DFT results

r2SCAN+rVV10 run on rock-salt MgO(100) covered by hexagonal TaB2(10-11) finished: shortest interatomic distance across the interface = 2.40 Å, interfacial dipole shift = 1.75 eV
r2SCAN+rVV10 with HSE06 band edges run on tetragonal PbTiO3(100)/fluorite CaF2(110) heterojunction finished: valence band offset Ev(PbTiO3) − Ev(CaF2) = 3.65 eV, conduction band offset Ec(PbTiO3) − Ec(CaF2) = -2.98 eV
r2SCAN+rVV10 with HSE06 band edges run on I4/mmm Ca4P2O(110) on Pmc21 AlInN2(100) [wurtzite (11-20)] finished: valence band offset Ev(Ca4P2O) − Ev(AlInN2) = 0.84 eV, conduction band offset Ec(Ca4P2O) − Ec(AlInN2) = 0.36 eV
r2SCAN+rVV10 run on rhombohedral CaCN2(01-12) covered by hexagonal NbN(10-10) (remark: this method failed a lab check: work of separation) finished: work of separation = 0.75 J m⁻²
r2SCAN meta-GGA run on crystalline Cu3Ta on an a-HfO2 substrate, interfacial oxygen 4.5 nm⁻² (remark: a learned potential made the glass) finished: work function of the separated electrode = 5.087 eV, rigid work of separation = 3.040 J m⁻²
r2SCAN with HSE06 band edges run on Mo3Rh on an a-ZrO2 substrate (remark: a learned potential made the glass; doubtful) finished: hole Schottky barrier = 3.711 eV
r2SCAN+rVV10 with HSE06 band edges run on P63/mmc MoS2(0001) on F-43m CdTe(111)B finished: valence band offset Ev(MoS2) − Ev(CdTe) = -0.58 eV, conduction band offset Ec(MoS2) − Ec(CdTe) = -0.42 eV
r2SCAN+rVV10 run on hexagonal ZnO(0001)A covered by trigonal Ho2O2Se(0001) finished: work of separation = 1.98 J m⁻², shortest interatomic distance across the interface = 1.99 Å, interfacial dipole shift = -1.05 eV
r2SCAN+rVV10 with HSE06 band edges run on monolayer InSe on an As(01-12) electrode (remark: this method failed a lab check: a barrier's change between two contacts, against spectra) finished: electron Schottky barrier = 0.406 eV, hole Schottky barrier = 2.006 eV
r2SCAN+rVV10 with HSE06 band edges run on tetragonal AgInSe2(103)/hexagonal MoS2(0001) heterojunction finished: valence band offset Ev(AgInSe2) − Ev(MoS2) = -0.26 eV, conduction band offset Ec(AgInSe2) − Ec(MoS2) = -0.82 eV
HSE06 with spin–orbit coupling run on AlxGa1−xN (x = 0.25)/InxGa1−xN (x = 0.0625) heterojunction on ZnO(10−10) finished: conduction band offset Ec(In0.0625Ga0.9375N) − Ec(Al0.25Ga0.75N) = -0.375 eV, calculated band gap of Al0.25Ga0.75N = 3.433 eV, calculated band gap of In0.0625Ga0.9375N = 2.889 eV
r2SCAN+rVV10 with HSE06 band edges run on monoclinic AlNbO4(110)/cubic Bi2Sn2O7(110) heterojunction finished: valence band offset Ev(AlNbO4) − Ev(Bi2Sn2O7) = -0.28 eV
r2SCAN with HSE06 band edges run on ScPd3–ZnTe(001) interface (remark: this method failed its lab check) finished: electron Schottky barrier = 0.79 eV, hole Schottky barrier = 1.16 eV
r2SCAN+rVV10 run on cubic SiGe(110) covered by orthorhombic SrZrO3(010) finished: work of separation = 1.38 J m⁻², shortest interatomic distance across the interface = 1.70 Å, interfacial dipole shift = -1.66 eV
r2SCAN with HSE06 band edges run on ZrPd3–4H-SiC(0001) interface (remark: this method failed its lab check) finished: electron Schottky barrier = 1.44 eV, hole Schottky barrier = 1.70 eV
r2SCAN+rVV10 run on CaFe2O4-type SrIn2O4(100) covered by orthorhombic FeAl3Si2(100) finished: shortest interatomic distance across the interface = 1.70 Å, interfacial dipole shift = 0.83 eV
r2SCAN meta-GGA run on GdSi–Si(110) interface finished: specific interface energy γi = 0.93 J m⁻²
r2SCAN+rVV10 run on rhombohedral Al2O3(01-12) covered by tetragonal MnF2(100) finished: work of separation = 1.84 J m⁻², shortest interatomic distance across the interface = 1.75 Å, interfacial dipole shift = 0.87 eV
HSE06 with spin–orbit coupling run on Ge/InxAl1−xP (x = 0.375) heterojunction on Ge(110) finished: valence band offset Ev(Ge) − Ev(In0.375Al0.625P) = 1.387 eV, calculated band gap of Ge = 0.716 eV, calculated band gap of In0.375Al0.625P = 2.193 eV
r2SCAN+rVV10 run on monolayer PtS2 on a Sb(01-12) electrode finished: unrelaxed W_sep = 0.397 J m⁻², contact work function = 4.301 eV, ΔE_vac on adding the sheet = 0.622 eV
r2SCAN+rVV10 run on tetragonal PbClF(001) covered by zircon-type HfSiO4(110) finished: work of separation = 0.22 J m⁻², shortest interatomic distance across the interface = 3.01 Å, interfacial dipole shift = 0.01 eV
r2SCAN with HSE06 band edges run on Pt3Sn–3C-SiC(100) interface (remark: this method failed its lab check) finished: electron Schottky barrier = 0.80 eV, hole Schottky barrier = 1.42 eV
r2SCAN+rVV10 with HSE06 band edges run on hexagonal WC(10-10)/trigonal Pr2O3(0001) stack (remark: this method failed a lab check: a barrier's change between two metals on one substrate; 4f levels left out) finished: electron Schottky barrier = 3.34 eV, hole Schottky barrier = 1.85 eV
a dielectric-dependent hybrid with spin–orbit coupling run on β-Al0.25In0.5Ga1.25O3/β-Al0.25In0.25Ga1.5O3 heterojunction on β-Al0.25In0.5Ga1.25O3(010) finished: conduction band offset Ec(β-Al0.25In0.25Ga1.5O3) − Ec(β-Al0.25In0.5Ga1.25O3) = 0.186 eV, calculated band gap of β-Al0.25In0.5Ga1.25O3 = 4.544 eV, calculated band gap of β-Al0.25In0.25Ga1.5O3 = 4.806 eV
r2SCAN+rVV10 run on cubic ZrN(100) covered by cubic HoTl(100) finished: work of separation = 2.40 J m⁻², shortest interatomic distance across the interface = 2.49 Å, V_CPD = 1.28 eV
r2SCAN meta-GGA run on Rh–6H-SiC(000-1) interface finished: specific interface energy γi = -0.27 J m⁻²
r2SCAN meta-GGA run on Zr3Si2 on Si(001), with segregated Be finished: specific interface energy γi = 0.86 J m⁻²
r2SCAN meta-GGA run on Ni2In on InGaAs2(001) finished: specific interface energy γi = 0.58 J m⁻²
r2SCAN+rVV10 run on CdSb-type ZnAs(010) covered by fluorite-type PtIn2(110) finished: shortest interatomic distance across the interface = 2.51 Å, interfacial dipole shift = -0.17 eV
r2SCAN+rVV10 run on cubic ZrO2(111) covered by β-Mo2N(001) (remark: this method failed a lab check: work of separation) finished: work of separation = 1.95 J m⁻²
r2SCAN+rVV10 run on P42/mnm GeO2(110) on Fm-3m ThO2(110) finished: work of separation = 0.45 J m⁻², shortest interatomic distance across the interface = 2.71 Å, interfacial dipole shift = 0.55 eV
r2SCAN+rVV10 run on half-Heusler YNiSb(110) covered by cubic IrP3(110) finished: work of separation = 2.50 J m⁻², shortest interatomic distance across the interface = 2.13 Å, interfacial dipole shift = 0.60 eV